According to r2SCAN, tetragonal Eu₂Cu₆P₅ (#139) has a mean on-site interatomic force constant (IFC) for Eu of 109 N/m, a mean on-site interatomic force constant (IFC) for Cu of 63 N/m and a mean on-site interatomic force constant (IFC) for P of 138 N/m. At the r2SCAN level, tetragonal Ag₂MgSiS₄ (#121) shows a mean on-site interatomic force constant (IFC) for Ag of 48 N/m, a mean on-site interatomic force constant (IFC) for Mg of 95 N/m, a mean on-site interatomic force constant (IFC) for Si of 284 N/m and a mean on-site interatomic force constant (IFC) for S of 152 N/m. At the r²SCAN+rVV10 level, CsGdMnSe3 (Cmcm) shows a mean on-site interatomic force constant (IFC) for Cs of 27 N/m, a mean on-site interatomic force constant (IFC) for Gd of 120 N/m, a mean on-site interatomic force constant (IFC) for Mn of 113 N/m and a mean on-site interatomic force constant (IFC) for Se of 95 N/m. According to r²SCAN+rVV10, tetragonal Rb₂HfBrCl₅ (#107) has a mean on-site interatomic force constant (IFC) for Rb of 19 N/m, a mean on-site interatomic force constant (IFC) for Hf of 250 N/m, a mean on-site interatomic force constant (IFC) for Br of 73 N/m and a mean on-site interatomic force constant (IFC) for Cl of 75 N/m.